Q: What does DFT-r2SCAN give for rhombohedral HfTaB$_2$N in R3m, rhombohedral?
A: The ρ$_{calc}$ is 12.96 g/cm³, the ΔE vs. competing phases is 138 meV per atom, the cohesive energy per atom is 7.42 eV atom⁻¹ and the DOS(E$_F$) is 0.17 per eV per atom.

Q: What does r2SCAN+rVV10 give for rhombohedral LuHf$_3$NiRh$_3$Bi$_4$ in R3m, rhombohedral?
A: The calculated smallest direct gap is 0.66 eV.